Within HSE06 hybrid DFT, Ni2Mn3O8 (space group C2/m) is found to have a formation energy of -1.61 eV/atom.

AlSiP (space group R3m) was studied in HSE06 hybrid DFT, where its formation energy equals -0.43 eV/atom.

CsRb₂Ho(PO₄)₂ (space group P3̄m1) was studied in r2SCAN meta-GGA, where its formation energy equals -2.82 eV/atom.

Gd₂GaAsO₇ (space group Imma) was studied in r2SCAN meta-GGA, where its formation energy equals -2.67 eV/atom.

Within r2SCAN meta-GGA, skutterudite Co₂Ge₃S₃ (space group R3̄) is found to have a formation energy of -0.41 eV/atom.

TiGaAl₂ (space group P4/mmm) was studied in r2SCAN meta-GGA, where its formation energy equals -0.39 eV/atom.

Within r2SCAN meta-GGA, Zn3BeO4 (space group I-42m) is found to have a formation energy of -1.93 eV/atom.

Within r2SCAN meta-GGA, pseudowollastonite-type strontium germanate is found to have a formation energy of -2.52 eV/atom.

Ba₃TeO₄Br₂ (space group Amm2) was studied in r2SCAN meta-GGA, where its formation energy equals -2.44 eV/atom.

Te₃Se (space group C2/m) was studied in rev-vdW-DF2, where its formation energy equals 0.04 eV/atom.

Ca₃AlGe₃ (space group Imm2) was studied in r2SCAN meta-GGA, where its formation energy equals -0.63 eV/atom.

V₄Ru₅Zn (space group R3̄m) was studied in r2SCAN meta-GGA, where its formation energy equals -0.36 eV/atom.

γ-indium(III) selenide (space group P6₁) was studied in r2SCAN meta-GGA, where its formation energy equals -0.69 eV/atom. When In2Se3 (SOL-A) is measured, the formation enthalpy is -78 kcal/mol (298 K).

Cu2InGaTe4 (space group I-4) was studied in r2SCAN meta-GGA, where its formation energy equals -0.35 eV/atom.

Na5SbO5 (space group C2/m) was studied in r2SCAN meta-GGA, where its formation energy equals -1.70 eV/atom.

TiV₃ (space group P4/nmm) was studied in r2SCAN meta-GGA, where its formation energy equals 0.04 eV/atom.

Within r²SCANh, Ag₂HgSiSe₂S₂ (space group C2) is found to have a formation energy of -0.41 eV/atom.

Within r2SCAN meta-GGA, tetragonal pentamolybdenum trisilicide (space group I4/mcm) is found to have a formation energy of -0.40 eV/atom. In the lab, it shows a formation enthalpy of -309.8 kJ/mol, or -0.4014 eV/atom (tetragonal).

Within r2SCAN meta-GGA, LiGa₃P₂Se₂ (space group Fmm2) is found to have a formation energy of -0.67 eV/atom.

Within r²SCAN+rVV10, La₃SnSi (space group Cmmm) is found to have a formation energy of -0.77 eV/atom.

Within r2SCAN meta-GGA, BaAuO2 (space group C2/m) is found to have a formation energy of -1.63 eV/atom.

Within HSE06 hybrid DFT, beta-gallium(III) selenide is found to have a formation energy of -0.70 eV/atom. Experiment gives Ga2Se3 (phase not stated) a formation enthalpy of -406 kJ/mol, or -0.8416 eV/atom.

Co₃PdO₆ (space group P2/m) was studied in r2SCAN meta-GGA, where its formation energy equals -1.00 eV/atom.

Within r²SCANh, ScMoO₄ (space group P1̄) (no spin) is found to have a formation energy of -2.80 eV/atom.